eitelite Na2Mg(CO3)2 by r2SCAN => phonon free energy at 50 K 98 meV/atom, phonon free energy at 100 K 97 meV/atom, phonon free energy at 200 K 89 meV/atom, phonon free energy at 298 K 74 meV/atom, phonon free energy at 600 K -3 meV/atom, phonon free energy at 1000 K -154 meV/atom
BaAg2SnTeS3 (space group P1) by r²SCAN+rVV10 => phonon free energy at 50 K 24 meV/atom, phonon free energy at 100 K 16 meV/atom, phonon free energy at 200 K -13 meV/atom, phonon free energy at 298 K -52 meV/atom, phonon free energy at 600 K -217 meV/atom, phonon free energy at 1000 K -494 meV/atom
SrCuScSe3 (space group Cmcm) by r2SCAN => phonon free energy at 50 K 25 meV/atom, phonon free energy at 100 K 20 meV/atom, phonon free energy at 200 K -2 meV/atom, phonon free energy at 298 K -36 meV/atom, phonon free energy at 600 K -184 meV/atom, phonon free energy at 1000 K -440 meV/atom
AlB2-type NbB2 (space group P6/mmm) by r2SCAN => phonon free energy at 50 K 88 meV/atom, phonon free energy at 100 K 87 meV/atom, phonon free energy at 200 K 82 meV/atom, phonon free energy at 298 K 71 meV/atom, phonon free energy at 600 K 6 meV/atom, phonon free energy at 1000 K -132 meV/atom
Cu2FeInSe4 (space group I-42m) by r2SCAN => phonon free energy at 50 K 26 meV/atom, phonon free energy at 100 K 21 meV/atom, phonon free energy at 200 K -2 meV/atom, phonon free energy at 298 K -37 meV/atom, phonon free energy at 600 K -185 meV/atom, phonon free energy at 1000 K -441 meV/atom
AgNiF3 (space group R-3c) by r²SCAN+U => phonon free energy at 50 K 41 meV/atom, phonon free energy at 100 K 37 meV/atom, phonon free energy at 200 K 21 meV/atom, phonon free energy at 298 K -6 meV/atom, phonon free energy at 600 K -128 meV/atom, phonon free energy at 1000 K -348 meV/atom
MnSbO4 (space group Cmmm) by r²SCAN+U => phonon free energy at 50 K 74 meV/atom, phonon free energy at 100 K 73 meV/atom, phonon free energy at 200 K 66 meV/atom, phonon free energy at 298 K 53 meV/atom, phonon free energy at 600 K -23 meV/atom, phonon free energy at 1000 K -179 meV/atom
Ag2Mn3S6 (space group C2/m) by r2SCAN => phonon free energy at 50 K 34 meV/atom, phonon free energy at 100 K 29 meV/atom, phonon free energy at 200 K 10 meV/atom, phonon free energy at 298 K -19 meV/atom, phonon free energy at 600 K -151 meV/atom, phonon free energy at 1000 K -386 meV/atom
yavapaiite (potassium iron(III) sulfate) by r²SCAN+U => phonon free energy at 50 K 89 meV/atom, phonon free energy at 100 K 87 meV/atom, phonon free energy at 200 K 77 meV/atom, phonon free energy at 298 K 60 meV/atom, phonon free energy at 600 K -22 meV/atom, phonon free energy at 1000 K -183 meV/atom
Ba5Bi3F (space group I4/mcm) by r²SCAN+rVV10 => phonon free energy at 50 K 13 meV/atom, phonon free energy at 100 K 3 meV/atom, phonon free energy at 200 K -33 meV/atom, phonon free energy at 298 K -81 meV/atom, phonon free energy at 600 K -272 meV/atom, phonon free energy at 1000 K -586 meV/atom
CaZrO3 (space group R-3) by r2SCAN => phonon free energy at 50 K 63 meV/atom, phonon free energy at 100 K 62 meV/atom, phonon free energy at 200 K 54 meV/atom, phonon free energy at 298 K 38 meV/atom, phonon free energy at 600 K -47 meV/atom, phonon free energy at 1000 K -217 meV/atom
Ho3GaS6 (space group Cmc21) by r2SCAN => phonon free energy at 50 K 36 meV/atom, phonon free energy at 100 K 33 meV/atom, phonon free energy at 200 K 16 meV/atom, phonon free energy at 298 K -12 meV/atom, phonon free energy at 600 K -137 meV/atom, phonon free energy at 1000 K -363 meV/atom